Computed values

Within r2SCAN meta-GGA, Ti3Ag in Pm-3n, #223 is found to have an interband ε2 (0.5 eV) of 84, an interband ε2 (0.75 eV) of 66, an interband ε2 (1 eV) of 48, an interband ε2 (1.25 eV) of 47, an interband ε2 (1.5 eV) of 46 and an interband ε2 (2 eV) of 19.

Li2Fe3PtO8 in R-3m, #166 was studied in r2SCAN+U, where its interband ε2 (0.5 eV) equals 8.6, its interband ε2 (0.75 eV) equals 3.3, its interband ε2 (1 eV) equals 2.1, its interband ε2 (1.25 eV) equals 0.86, its interband ε2 (1.5 eV) equals 0.44 and its interband ε2 (2 eV) equals 1.1.

Within r2SCAN meta-GGA, Y3Cu2In4 in C2/m, #12 is found to have an interband ε2 (0.5 eV) of 34, an interband ε2 (0.75 eV) of 21, an interband ε2 (1 eV) of 32, an interband ε2 (1.25 eV) of 31, an interband ε2 (1.5 eV) of 24 and an interband ε2 (2 eV) of 14.

Nb2BeB in Amm2, #38 was studied in r2SCAN meta-GGA, where its interband ε2 (0.5 eV) equals 50, its interband ε2 (0.75 eV) equals 22, its interband ε2 (1 eV) equals 19, its interband ε2 (1.25 eV) equals 20, its interband ε2 (1.5 eV) equals 22 and its interband ε2 (2 eV) equals 20.

Within r2SCAN meta-GGA, Mg3Cu7Zn2 in R-3m, #166 is found to have an interband ε2 (0.5 eV) of 106, an interband ε2 (0.75 eV) of 45, an interband ε2 (1 eV) of 22, an interband ε2 (1.25 eV) of 19, an interband ε2 (1.5 eV) of 9.6 and an interband ε2 (2 eV) of 7.9.

Ca5Pt2Sn5 in C2/m was studied in r2SCAN meta-GGA, where its interband ε2 (0.5 eV) equals 59, its interband ε2 (0.75 eV) equals 36, its interband ε2 (1 eV) equals 25, its interband ε2 (1.25 eV) equals 15, its interband ε2 (1.5 eV) equals 13 and its interband ε2 (2 eV) equals 10.

Within r2SCAN meta-GGA, YHf2N3 in Immm, #71 is found to have an interband ε2 (0.5 eV) of 40, an interband ε2 (0.75 eV) of 12, an interband ε2 (1 eV) of 4.2, an interband ε2 (1.25 eV) of 2.0, an interband ε2 (1.5 eV) of 1.1 and an interband ε2 (2 eV) of 0.53.

Sc3RhO in Cmcm, #63 was studied in r2SCAN meta-GGA, where its interband ε2 (0.5 eV) equals 59, its interband ε2 (0.75 eV) equals 31, its interband ε2 (1 eV) equals 24, its interband ε2 (1.25 eV) equals 25, its interband ε2 (1.5 eV) equals 23 and its interband ε2 (2 eV) equals 13.

Sr3Pt3Zn8 in Immm, #71 was studied in r2SCAN meta-GGA, where its interband ε2 (0.5 eV) equals 69, its interband ε2 (0.75 eV) equals 47, its interband ε2 (1 eV) equals 27, its interband ε2 (1.25 eV) equals 20, its interband ε2 (1.5 eV) equals 16 and its interband ε2 (2 eV) equals 13.

Ca2Au7Ge in P-4m2, #115 was studied in r2SCAN meta-GGA, where its interband ε2 (0.5 eV) equals 106, its interband ε2 (0.75 eV) equals 60, its interband ε2 (1 eV) equals 47, its interband ε2 (1.25 eV) equals 26, its interband ε2 (1.5 eV) equals 19 and its interband ε2 (2 eV) equals 10.

Ba3Ag4Zn4 in Immm, #71 was studied in r2SCAN meta-GGA, where its interband ε2 (3 eV) equals 3.4 and its interband ε2 (5 eV) equals 3.4.

Within r2SCAN meta-GGA, Li2Mg2Rh2InGa in P-4m2, #115 is found to have an interband ε2 (3 eV) of 6.4 and an interband ε2 (5 eV) of 4.0.

Ba3Ca4Au4 in Immm was studied in r2SCAN meta-GGA, where its interband ε2 (0.5 eV) equals 62, its interband ε2 (0.75 eV) equals 44, its interband ε2 (1 eV) equals 29, its interband ε2 (1.25 eV) equals 23, its interband ε2 (1.5 eV) equals 17 and its interband ε2 (2 eV) equals 8.2.

Within r2SCAN meta-GGA, Sr2NiAs2 in C2/m, #12 is found to have an interband ε2 (0.5 eV) of 14, an interband ε2 (0.75 eV) of 8.4, an interband ε2 (1 eV) of 3.8, an interband ε2 (1.25 eV) of 5.2, an interband ε2 (1.5 eV) of 12 and an interband ε2 (2 eV) of 12.

Sr2Cu4InGe3 in P-4m2, #115 was studied in r2SCAN meta-GGA, where its interband ε2 (0.5 eV) equals 66, its interband ε2 (0.75 eV) equals 31, its interband ε2 (1 eV) equals 20, its interband ε2 (1.25 eV) equals 19, its interband ε2 (1.5 eV) equals 16 and its interband ε2 (2 eV) equals 11.

Within r2SCAN meta-GGA, Ba2MgRh2 in Immm is found to have an interband ε2 (0.5 eV) of 17, an interband ε2 (0.75 eV) of 19, an interband ε2 (1 eV) of 18, an interband ε2 (1.25 eV) of 16, an interband ε2 (1.5 eV) of 20 and an interband ε2 (2 eV) of 16.

Within r2SCAN meta-GGA, Pt6CdSn in P4/mmm, #123 is found to have an interband ε2 (3 eV) of 15 and an interband ε2 (5 eV) of 6.4.

Ni4ZnGa in C2/m, #12 was studied in r2SCAN meta-GGA, where its interband ε2 (0.5 eV) equals 55, its interband ε2 (0.75 eV) equals 40, its interband ε2 (1 eV) equals 34, its interband ε2 (1.25 eV) equals 26, its interband ε2 (1.5 eV) equals 20 and its interband ε2 (2 eV) equals 13.

TiW in Fd-3m, #227 was studied in r2SCAN meta-GGA, where its interband ε2 (3 eV) equals 16 and its interband ε2 (5 eV) equals 20.

Within r2SCAN meta-GGA, CsCl-type LiHg in Pm-3m, #221 is found to have an interband ε2 (0.5 eV) of 9.1, an interband ε2 (0.75 eV) of 12, an interband ε2 (1 eV) of 15, an interband ε2 (1.25 eV) of 14, an interband ε2 (1.5 eV) of 14 and an interband ε2 (2 eV) of 15.

Mg4AuIn3 in P4/mmm, #123 was studied in r2SCAN meta-GGA, where its interband ε2 (0.5 eV) equals 44, its interband ε2 (0.75 eV) equals 26, its interband ε2 (1 eV) equals 51, its interband ε2 (1.25 eV) equals 39, its interband ε2 (1.5 eV) equals 20 and its interband ε2 (2 eV) equals 15.

Ho2Zn17 in R-3m, #166 was studied in r2SCAN meta-GGA, where its interband ε2 (3 eV) equals 23 and its interband ε2 (5 eV) equals 5.4.

Ti3Co2Au in P4/mmm was studied in r2SCAN meta-GGA, where its interband ε2 (3 eV) equals 22 and its interband ε2 (5 eV) equals 10.

Within r2SCAN meta-GGA, ThPd5Cu2 in I4/mmm is found to have an interband ε2 (0.5 eV) of 21, an interband ε2 (0.75 eV) of 31, an interband ε2 (1 eV) of 36, an interband ε2 (1.25 eV) of 45, an interband ε2 (1.5 eV) of 39 and an interband ε2 (2 eV) of 26.

Within r2SCAN meta-GGA, SrLaIn in P3m1 is found to have an interband ε2 (0.5 eV) of 54, an interband ε2 (0.75 eV) of 51, an interband ε2 (1 eV) of 34, an interband ε2 (1.25 eV) of 27, an interband ε2 (1.5 eV) of 25 and an interband ε2 (2 eV) of 15.

Within r2SCAN meta-GGA, Ba2Ag5In4 in Fmmm is found to have an interband ε2 (0.5 eV) of 48, an interband ε2 (0.75 eV) of 52, an interband ε2 (1 eV) of 41, an interband ε2 (1.25 eV) of 30, an interband ε2 (1.5 eV) of 25 and an interband ε2 (2 eV) of 18.

Sc2PtAl in Pmm2 was studied in r2SCAN meta-GGA, where its interband ε2 (0.5 eV) equals 32, its interband ε2 (0.75 eV) equals 45, its interband ε2 (1 eV) equals 20, its interband ε2 (1.25 eV) equals 19, its interband ε2 (1.5 eV) equals 19 and its interband ε2 (2 eV) equals 17.

Within r2SCAN meta-GGA, Ag5Au5Ga2 in C2/m, #12 is found to have an interband ε2 (3 eV) of 6.1 and an interband ε2 (5 eV) of 4.2.

Within r2SCAN meta-GGA, LaRh2Ge in Cmcm is found to have an interband ε2 (3 eV) of 16 and an interband ε2 (5 eV) of 7.5.

Within r2SCAN meta-GGA, Ti2TaAg in P4/mmm, #123 is found to have an interband ε2 (0.5 eV) of 81, an interband ε2 (0.75 eV) of 54, an interband ε2 (1 eV) of 42, an interband ε2 (1.25 eV) of 47, an interband ε2 (1.5 eV) of 35 and an interband ε2 (2 eV) of 21.

Within r2SCAN meta-GGA, Bi5O2S5 in C2/m, #12 is found to have an interband ε2 (0.5 eV) of 13, an interband ε2 (0.75 eV) of 10, an interband ε2 (1 eV) of 5.2, an interband ε2 (1.25 eV) of 4.3, an interband ε2 (1.5 eV) of 5.2 and an interband ε2 (2 eV) of 6.3.

Within r2SCAN meta-GGA, CaScMg2Pd4 in R-3m, #166 is found to have an interband ε2 (0.5 eV) of 119, an interband ε2 (0.75 eV) of 34, an interband ε2 (1 eV) of 12, an interband ε2 (1.25 eV) of 6.8, an interband ε2 (1.5 eV) of 4.8 and an interband ε2 (2 eV) of 7.1.